DFT results

r2SCAN ΔSCF on r2SCAN+rVV10 geometries gives a surface Zn atom (bonded to 4 O; 1.3 Å below the adsorbate-free surface's top heavy atom) beside intact adsorbed iPrOH on hydroxylated wurtzite ZnO(0001), with 5.6 bridging OH per nm² (coverage 0.92 per nm²) (remark: the slab has an unscreened polarization field; at best metastable, as a reacted form is lower; a bond of the surface opens) a Zn 2p3/2 final-state shift vs. the substrate line of 0.22 eV.